Computed values

| crystal | case | functional | remark | result |
|---|---|---|---|---|
| reaction HF* + O* → OH* + F* on Mo(110) | - | RPBE//rev-vdW-DF2 | not checked against measurements | ΔE of reaction with adsorbates at infinite separation -0.35 eV |
| clean ruthenium (0001) surface | reaction Ru(cymene)(chd) → Ru(cymene)* + chd* (Ru(cymene)(chd) = (1,3-cyclohexadiene)(p-cymene)ruthenium) at a full inhibitor layer of aniline (bound by aniline → C6H6N* + ½ H2; 1.9 per nm²), surface cell area 1.57 nm² | r2SCAN+rVV10 | not checked against measurements; a spectator ligand has slipped on or left its metal | energy change of reaction from isolated reactants to adsorbed products 0.07 eV |
| a-SiO₂ slab with 4.1 surface OH per nm² | reaction O-H* + Mo(cht)(CO)3 → O-Mo(CO)3(cht·H)* (Mo(cht)(CO)3 = tricarbonyl(cycloheptatriene)molybdenum), surface cell area 1.45 nm² | rev-vdW-DF2//r2SCAN+rVV10 | not checked against measurements; one patch of a glass that a learned potential made; the slab has a lower form | energy change of reaction from isolated reactants to adsorbed products -1.01 eV |